Calculated properties

Within r²SCAN-D4/SMD//B3LYP-D4, the aqueous cleavage of the Si-Si bond of Si(OH)<sub>3</sub>-SiH<sub>2</sub>PH<sub>2</sub> (a cluster model of phosphorus-doped silicon) by OH⁻ (3 extra explicit H2O, [etchant] = 1 M, associative pathway) (remark: this method missed its lab check) is found to have a Gibbs free energy of activation ΔG‡ at 25 °C for the greatest climb from the reactants or any previously reached minimum of 55.6 kJ mol⁻¹ and a log10 of the reaction rate per bond in 1/s from the Eyring equation at 25 °C with 1 M etchant of 3.1. Si–O bond cleavage by aqueous OH⁻ in the low-k organosilicate cluster model Si(CH<sub>3</sub>)(OH)<sub>2</sub>-OSiH<sub>3</sub> (2 extra explicit H2O, [etchant] = 1 M, associative pathway) was studied in DLPNO-CCSD(T)/CBS//B3LYP-D4 plus ωB97M-V/SMD solvation (remark: this method missed its lab check), where its Gibbs free energy of activation ΔG‡ at 25 °C for the greatest climb from the reactants or any previously reached minimum equals 58.5 kJ mol⁻¹ and its log10 of the reaction rate per bond in 1/s from the Eyring equation at 25 °C with 1 M etchant equals 2.5. Within ωB97M-V/C-PCM//B3LYP-D4, aqueous-phase scission of the scandium–oxygen bond in ScCl<sub>2</sub>(H<sub>2</sub>O)-OSc(OH)<sub>2</sub>(H<sub>2</sub>O) (a molecular model for Sc<sub>2</sub>O<sub>3</sub>) by H<sub>3</sub>PO<sub>4</sub> (3 additional explicit waters, etchant concentration 1 mol/L, via initial coordination of the entering group to the metal) (remark: this method missed its lab check; the metal has fewer neighbors than in many solids, so may react far more easily than its film; the metal may hold too few waters; ωB97M-V's barriers on metals are below measured ones; forms with a further bridge, which can be much lower, were left out) is found to have a Gibbs free energy of activation ΔG‡ at 25 °C for the greatest climb from the reactants or any previously reached minimum of 55.4 kJ mol⁻¹ and a log10 of the reaction rate per bond in 1/s from the Eyring equation at 25 °C with 1 M etchant of 3.1. the aqueous cleavage of the Sn-O bond of Sn(CH3)(OH)2-OSn(OH)2CH3 (a cluster model of a tin-oxo resist) by HF2⁻ with NH4⁺ (microsolvated by 3 additional H2O, c(preassociated etchant) = 1 mol/L, entering ligand first adds to the metal center) was studied in ωB97M-V/C-PCM//B3LYP-D4 (remark: this method missed its lab check; the metal has fewer neighbors than in many solids, so may react far more easily than its film; the metal may hold too few waters; ωB97M-V's barriers on metals are below measured ones; forms with a further bridge, which can be much lower, were left out), where its Gibbs free energy of activation ΔG‡ at 25 °C for the greatest climb from the reactants or any previously reached minimum equals 33.9 kJ mol⁻¹ and its log10 k (Eyring, per bond, k in s⁻¹, 25 °C, 1 M preassociated etchant) equals 6.9. the Si-Si bond of SiH(OH)-Si on an edge of an H-terminated ten-atom silicon cluster (a (100) surface model), oxidized by H<sub>2</sub>O<sub>2</sub> in the presence of HCl in water (3 more explicit waters, c(etchant) = 1 mol/L, etchant preassembled, oxidation in multiple steps) was studied in r²SCAN-D4/SMD//B3LYP-D4 (remark: this method missed its lab check), where its Gibbs free energy of activation ΔG‡ at 25 °C for the greatest climb from the reactants or any previously reached minimum equals 74.5 kJ mol⁻¹ and its log10 k (Eyring, per bond, k in s⁻¹, 25 °C, 1 M preassociated etchant) equals -0.3. the aqueous oxidation of the Si-Si bond of Si(OH)3-SiH2CH3 (a cluster model of carbon-doped silicon) by HO2⁻ (3 further explicit waters, etchant at 1 mol/L, multistep oxidation) was studied in PBE0-D3(BJ)/SMD//B3LYP-D4 (remark: this method missed its lab check), where its Gibbs free energy of activation ΔG‡ at 25 °C for the greatest climb from the reactants or any previously reached minimum equals 47.3 kJ mol⁻¹ and its log10 of the reaction rate per bond in 1/s from the Eyring equation at 25 °C with 1 M etchant equals 4.5. Within ωB97M-V/SMD//B3LYP-D4, the aqueous cleavage of the Ta-O bond of TaO(OH)2-OTaO(OH)2 (a cluster model of Ta2O5) by HF (1 further explicit water, etchant at 1 mol/L, a path on which the metal first binds the new group) (remark: this method missed its lab check; the metal has fewer neighbors than in many solids, so may react far more easily than its film; the metal may hold too few waters; ωB97M-V's barriers on metals are below measured ones; forms with a further bridge, which can be much lower, were left out) is found to have a Gibbs free energy of activation ΔG‡ at 25 °C for the greatest climb from the reactants or any previously reached minimum of 58.3 kJ mol⁻¹ and a log10 of the reaction rate per bond in 1/s from the Eyring equation at 25 °C with 1 M etchant of 2.6. Within r²SCAN-D4/SMD//B3LYP-D4, the aqueous cleavage of the B-N bond of B(NH2)2-NHB(NH2)2 (a cluster model of boron nitride) by HF (3 further explicit waters, etchant at 1 mol/L, associative path) (remark: this method missed its lab check; probably overstates the barrier, as another protonated group would leave first) is found to have a Gibbs free energy of activation ΔG‡ at 25 °C for the greatest climb from the reactants or any previously reached minimum of 39.8 kJ mol⁻¹ and a log10 of the reaction rate per bond in 1/s from the Eyring equation at 25 °C with 1 M etchant of 5.8. Si-N bond breaking in silicon nitride (modeled by the cluster Si(NH<sub>2</sub>)<sub>2</sub>(OH)-NHSiH<sub>3</sub>) by an aqueous HF/HOAc etchant (1 M pre-complexed etchant, +3 explicit H2O, associative route, alternative to the lowest route found) was studied in PBE0-D3(BJ)/SMD//B3LYP-D4 (remark: this method missed its lab check; ωB97M-V's Si-N barriers are far below those from measured etch rates), where its Gibbs free energy of activation ΔG‡ at 25 °C for the greatest climb from the reactants or any previously reached minimum equals 52.5 kJ mol⁻¹. Within PBE0-D3(BJ)/SMD//B3LYP-D4, the wet chemical oxidation of the Si-Si bond of SiH(SiH<sub>3</sub>)<sub>2</sub>-SiH<sub>3</sub> (Si cluster model) with aqueous H<sub>2</sub>O<sub>2</sub> (4 more waters included explicitly, 1 mol dm⁻³ etchant, oxidation proceeds stepwise) (remark: this method missed its lab check) is found to have a Gibbs free energy of activation ΔG‡ at 25 °C for the greatest climb from the reactants or any previously reached minimum of 120.0 kJ mol⁻¹ and a log10 of the reaction rate per bond in 1/s from the Eyring equation at 25 °C with 1 M etchant of -8.2. Within r²SCAN-D4/SMD//B3LYP-D4, Si–N bond cleavage by HF together with H3O⁺ in the silicon nitride cluster model Si(NH2)3-NHSi(OH)3 in aqueous solution (3 further explicit waters, etchant at 1 mol/L, its parts already together, associative path) (remark: this method missed its lab check; probably overstates the barrier, as another protonated group would leave first; ωB97M-V's Si-N barriers are far below those from measured etch rates) is found to have a Gibbs free energy of activation ΔG‡ at 25 °C for the greatest climb from the reactants or any previously reached minimum of 44.9 kJ mol⁻¹ and a log10 k (Eyring, per bond, k in s⁻¹, 25 °C, 1 M preassociated etchant) of 4.9. Within r²SCAN-D4/SMD//B3LYP-D4, In–O bond rupture by aqueous HCl attack on indium silicate modeled as the [In(OH)<sub>3</sub>–OSi(OH)<sub>3</sub>]⁻ cluster (explicit solvation by 3 further H2O, 1 mol/L etchant with its constituents already together, a pathway other than the lowest identified, initiated by coordination of the new group to the metal) (remark: this method missed its lab check; the metal has fewer neighbors than in many solids, so may react far more easily than its film; the metal may hold too few waters; ωB97M-V's barriers on metals are below measured ones; forms with a further bridge, which can be much lower, were left out) is found to have a Gibbs free energy of activation ΔG‡ at 25 °C for the greatest climb from the reactants or any previously reached minimum of 18.5 kJ mol⁻¹. the HF-induced splitting of the Si–N bond in a water-solvated silicon nitride cluster (SiF<sub>3</sub>-NHSi(NH<sub>2</sub>)<sub>3</sub>) (3 additional explicit H₂O, etchant at 1 mol L⁻¹, alternative pathway (associative) rather than the lowest found) was studied in LC-ωPBE-D3(BJ)/SMD//B3LYP-D4 (remark: this method missed its lab check; ωB97M-V's Si-N barriers are far below those from measured etch rates), where its Gibbs free energy of activation ΔG‡ at 25 °C for the greatest climb from the reactants or any previously reached minimum equals 56.9 kJ mol⁻¹. Within ωB97M-V/C-PCM//B3LYP-D4, the aqueous cleavage of the Si-Si bond of Si(SiH3)(OH)2-SiH3 (a cluster model of silicon) by HF (2 further explicit waters, etchant at 1 mol/L, associative path) (remark: this method missed its lab check) is found to have a Gibbs free energy of activation ΔG‡ at 25 °C for the greatest climb from the reactants or any previously reached minimum of 92.1 kJ mol⁻¹ and a log10 of the reaction rate per bond in 1/s from the Eyring equation at 25 °C with 1 M etchant of -3.3. Within ωB97M-V/SMD//B3LYP-D4, the aqueous oxidation of the Si(OH)F-Si back bond at an edge site of an H-capped Si10 cluster modelling silicon (100), by H<sub>2</sub>O<sub>2</sub> with F⁻ (3 more explicit waters, c(etchant) = 1 mol/L, etchant preassembled, oxidation in multiple steps) (remark: this method missed its lab check) is found to have a Gibbs free energy of activation ΔG‡ at 25 °C for the greatest climb from the reactants or any previously reached minimum of 39.6 kJ mol⁻¹ and a log10 k (Eyring, per bond, k in s⁻¹, 25 °C, 1 M preassociated etchant) of 5.9. aqueous-phase scission of the silicon–germanium bond in SiF<sub>3</sub>-Ge(GeH<sub>3</sub>)<sub>3</sub> (a molecular model for SiGe) by HF (3 extra explicit H2O, [etchant] = 1 M, associative pathway) was studied in PBE0-D3(BJ)/SMD//B3LYP-D4 (remark: this method missed its lab check; B3LYP-D4 and ωB97M-V disagree, so the saddle may be misplaced; a lower path may exist; ωB97M-V's barriers for Ge and SiGe are far above those from measured etch rates), where its Gibbs free energy of activation ΔG‡ at 25 °C for the greatest climb from the reactants or any previously reached minimum equals 75.8 kJ mol⁻¹ and its log10 of the reaction rate per bond in 1/s from the Eyring equation at 25 °C with 1 M etchant equals -0.5. Within LC-ωPBE-D3(BJ)/SMD//B3LYP-D4, the Si-Si bond oxidation of SiH<sub>3</sub>-SiH<sub>3</sub> (silicon cluster model) by HO<sub>2</sub>⁻ in aqueous solution (6 more waters included explicitly, 1 mol dm⁻³ etchant, oxidation proceeds stepwise) (remark: this method missed its lab check) is found to have a Gibbs free energy of activation ΔG‡ at 25 °C for the greatest climb from the reactants or any previously reached minimum of 92.8 kJ mol⁻¹ and a log10 of the reaction rate per bond in 1/s from the Eyring equation at 25 °C with 1 M etchant of -3.5. acid hydrolysis of the Si–O bond in SiF<sub>3</sub>-OZr(OH)<sub>3</sub> (zirconium silicate cluster model) with H<sub>3</sub>O⁺ in aqueous solution (3 extra explicit H2O, [etchant] = 1 M, associative pathway) was studied in PBE0-D3(BJ)/SMD//B3LYP-D4 (remark: this method missed its lab check; the metal has fewer neighbors than in many solids, so may react far more easily than its film; the metal may hold too few waters; forms with a further bridge, which can be much lower, were left out), where its Gibbs free energy of activation ΔG‡ at 25 °C for the greatest climb from the reactants or any previously reached minimum equals 57.1 kJ mol⁻¹ and its log10 of the reaction rate per bond in 1/s from the Eyring equation at 25 °C with 1 M etchant equals 2.8. the aqueous oxidation of the Si-Ge bond of Si(GeH3)2(OH)-GeH3 (a cluster model of SiGe) by H2O2 with HF (3 further explicit waters, etchant at 1 mol/L, its parts already together, multistep oxidation) was studied in r²SCAN-D4/SMD//B3LYP-D4 (remark: this method missed its lab check; a structure keeps a stray imaginary mode; ωB97M-V's barriers for Ge and SiGe are far above those from measured etch rates), where its Gibbs free energy of activation ΔG‡ at 25 °C for the greatest climb from the reactants or any previously reached minimum equals 80.0 kJ mol⁻¹ and its log10 k (Eyring, per bond, k in s⁻¹, 25 °C, 1 M preassociated etchant) equals -1.2. Within ωB97M-V/C-PCM//B3LYP-D4, the aqueous cleavage of the Si-C bond of Si(OH)-CH2 at a corner of the cage Si4(CH2)6, whose other corners bear H (a cluster model of SiC) by water (3 additional explicit water molecules, pure water, associative pathway, not the lowest one found) (remark: this method missed its lab check) is found to have a Gibbs free energy of activation ΔG‡ at 25 °C for the greatest climb from the reactants or any previously reached minimum of 219.7 kJ mol⁻¹. Within ωB97M-V/SMD//B3LYP-D4, HF<sub>2</sub>⁻-induced splitting of TiF<sub>3</sub>-OTi(OH)<sub>3</sub> (TiO<sub>2</sub> model cluster) at its Ti–O bond under aqueous conditions (3 further explicit waters, etchant at 1 mol/L, a second alternative to the lowest path found, a path on which the metal first binds the new group) (remark: this method missed its lab check; the metal has fewer neighbors than in many solids, so may react far more easily than its film; the metal may hold too few waters; ωB97M-V's barriers on metals are below measured ones; forms with a further bridge, which can be much lower, were left out) is found to have a Gibbs free energy of activation ΔG‡ at 25 °C for the greatest climb from the reactants or any previously reached minimum of 75.5 kJ mol⁻¹. Within ωB97M-V/SMD//B3LYP-D4, the aqueous oxidation of the Si-Si bond of Si(NH2)3-SiH3 (a cluster model of silicon-rich nitride) by H2O2 (3 more waters included explicitly, 1 mol dm⁻³ etchant, oxidation proceeds stepwise) (remark: this method missed its lab check) is found to have a Gibbs free energy of activation ΔG‡ at 25 °C for the greatest climb from the reactants or any previously reached minimum of 48.1 kJ mol⁻¹, a log10 of the reaction rate per bond in 1/s from the Eyring equation at 25 °C with 1 M etchant of 4.4 and an Eyring log(k<sub>2</sub>/M⁻¹ s⁻¹) per bond at 25 °C and infinite dilution of 4.4. Within PBE0-D3(BJ)/SMD//B3LYP-D4, the aqueous reaction of the H<sub>2</sub>PO<sub>4</sub>⁻ ion with B(OH)F-OSi(OH)<sub>3</sub> (a model cluster for borosilicate glass) that breaks the B–O bond (3 additional explicit H₂O, etchant at 1 mol L⁻¹, alternative pathway (associative) rather than the lowest found) (remark: this method missed its lab check; rough, as a constrained structure stands in for a saddle) is found to have a Gibbs free energy of activation ΔG‡ at 25 °C for the greatest climb from the reactants or any previously reached minimum of 43.4 kJ mol⁻¹. Within ωB97M-V/C-PCM//B3LYP-D4, the aqueous GeH<sub>2</sub>(SiH<sub>3</sub>)-SiH<sub>3</sub> + F⁻ reaction (Ge–Si cleavage, SiGe cluster model) (4 additional explicit waters, etchant concentration 1 mol/L, direct mechanism with no adduct formation, alternative to the lowest-energy path located) (remark: this method missed its lab check; rough, as a constrained structure stands in for a saddle; ωB97M-V's barriers for Ge and SiGe are far above those from measured etch rates) is found to have a Gibbs free energy of activation ΔG‡ at 25 °C for the greatest climb from the reactants or any previously reached minimum of 171.0 kJ mol⁻¹. H<sub>2</sub>PO<sub>4</sub>⁻-induced splitting of Si(CH<sub>3</sub>)<sub>3</sub>-NHSiH<sub>3</sub> (SiCN model cluster) at its Si–N bond under aqueous conditions (3 more waters included explicitly, 1 mol dm⁻³ etchant, proceeds directly with no adduct) was studied in r²SCAN-D4/SMD//B3LYP-D4 (remark: this method missed its lab check; ωB97M-V's Si-N barriers are far below those from measured etch rates), where its Gibbs free energy of activation ΔG‡ at 25 °C for the greatest climb from the reactants or any previously reached minimum equals 85.0 kJ mol⁻¹ and its log10 of the reaction rate per bond in 1/s from the Eyring equation at 25 °C with 1 M etchant equals -2.1. Within ωB97M-V/C-PCM//B3LYP-D4, the aqueous Si(OH)<sub>2</sub>F-OSi(OH)<sub>3</sub> + F⁻ reaction (Si–O cleavage, SiO<sub>2</sub> cluster model) (4 extra explicit H2O, [etchant] = 1 M, associative pathway) (remark: this method missed its lab check) is found to have a Gibbs free energy of activation ΔG‡ at 25 °C for the greatest climb from the reactants or any previously reached minimum of 60.3 kJ mol⁻¹ and a log10 of the reaction rate per bond in 1/s from the Eyring equation at 25 °C with 1 M etchant of 2.2. OH⁻-induced splitting of SiF<sub>3</sub>-OSi(OH)<sub>3</sub> (SiO<sub>2</sub> model cluster) at its Si–O bond under aqueous conditions (4 additional explicit H₂O, etchant at 1 mol L⁻¹, alternative pathway (associative) rather than the lowest found) was studied in LC-ωPBE-D3(BJ)/SMD//B3LYP-D4 (remark: this method missed its lab check; the vibrations don't confirm a saddle), where its Gibbs free energy of activation ΔG‡ at 25 °C for the greatest climb from the reactants or any previously reached minimum equals 63.6 kJ mol⁻¹. Within PBE0-D3(BJ)/SMD//B3LYP-D4, the scission of the Si-N bond of Si(OH)F<sub>2</sub>-NHSiH<sub>3</sub> (a Si3N4 model cluster) by H<sub>2</sub>F<sub>3</sub>⁻ in aqueous solution (3 extra explicit H2O, [etchant] = 1 M, associative pathway) (remark: this method missed its lab check; ωB97M-V's Si-N barriers are far below those from measured etch rates) is found to have a Gibbs free energy of activation ΔG‡ at 25 °C for the greatest climb from the reactants or any previously reached minimum of 31.5 kJ mol⁻¹ and a log10 of the reaction rate per bond in 1/s from the Eyring equation at 25 °C with 1 M etchant of 7.3. aqueous H<sub>2</sub>O<sub>2</sub> oxidation, with HCl participating, of the Ge–Si bond in a cluster mimicking SiGe (GeH(SiH<sub>3</sub>)(OH)-SiH<sub>3</sub>) (stepwise oxidation, alternative to the lowest path found, 3 added explicit waters, 1 M preassembled etchant) was studied in ωB97M-V/C-PCM//B3LYP-D4 (remark: this method missed its lab check; ωB97M-V's barriers for Ge and SiGe are far above those from measured etch rates), where its Gibbs free energy of activation ΔG‡ at 25 °C for the greatest climb from the reactants or any previously reached minimum equals 82.7 kJ mol⁻¹. Within r²SCAN-D4/SMD//B3LYP-D4, Si–Ge bond scission in SiH(GeH<sub>3</sub>)<sub>2</sub>-GeH<sub>3</sub>, a molecular model of SiGe, via acidic hydrolysis with H<sub>3</sub>O⁺ in water (3 more waters included explicitly, 1 mol dm⁻³ etchant, proceeds directly with no adduct) (remark: this method missed its lab check; probably too high, as the hydronium must stay beside the bond; ωB97M-V's barriers for Ge and SiGe are far above those from measured etch rates) is found to have a Gibbs free energy of activation ΔG‡ at 25 °C for the greatest climb from the reactants or any previously reached minimum of 165.8 kJ mol⁻¹ and a log10 of the reaction rate per bond in 1/s from the Eyring equation at 25 °C with 1 M etchant of -16.3. Within PBE0-D3(BJ)/SMD//B3LYP-D4, the aqueous oxidation of the Ge-Ge bond of GeH3-GeH3 (a cluster model of germanium) by peracetic acid with HF (3 further explicit waters, etchant at 1 mol/L, its parts already together, one-step oxidation) (remark: this method missed its lab check; B3LYP-D4 and ωB97M-V disagree, so the saddle may be misplaced; ωB97M-V's barriers for Ge and SiGe are far above those from measured etch rates) is found to have a Gibbs free energy of activation ΔG‡ at 25 °C for the greatest climb from the reactants or any previously reached minimum of 134.7 kJ mol⁻¹ and a log10 k (Eyring, per bond, k in s⁻¹, 25 °C, 1 M preassociated etchant) of -10.8. Within PBE0-D3(BJ)/SMD//B3LYP-D4, Zn-O bond breaking in Zn(OH)(H<sub>2</sub>O)<sub>2</sub>-OSn(OH)<sub>3</sub> by aqueous oxalic acid, (COOH)2, as a cluster model of an oxide of In, Ga, Zn or Sn (IGZO, ITO and the like) (3 additional explicit waters, etchant concentration 1 mol/L, via initial coordination of the entering group to the metal) (remark: this method missed its lab check; the metal has fewer neighbors than in many solids, so may react far more easily than its film; the metal may hold too few waters; ωB97M-V's barriers on metals are below measured ones; forms with a further bridge, which can be much lower, were left out) is found to have a Gibbs free energy of activation ΔG‡ at 25 °C for the greatest climb from the reactants or any previously reached minimum of 14.3 kJ mol⁻¹ and a log10 of the reaction rate per bond in 1/s from the Eyring equation at 25 °C with 1 M etchant of 10.3.